{"formula": "Cu2SnTe2Se", "sg": "Imm2", "xc": "RPBE", "remark": "+0.07 eV on another face", "RPBE ΔE_ads(*H) [eV]": 0.49}
{"formula": "Pd2Pt5Zn(114) surface", "sg": "I4/mmm", "xc": "RPBE", "RPBE ΔE_ads(*H) [eV]": -0.41}
{"formula": "Sc2NiSi3", "sg": "P21/m", "case": "(001) surface", "xc": "RPBE", "RPBE ΔE_ads(*H) [eV]": -0.21}
{"formula": "Fe2TiAl(110) surface", "sg": "Fm-3m", "case": "slab: large", "xc": "RPBE", "RPBE ΔE_ads(*H) [eV]": -0.825}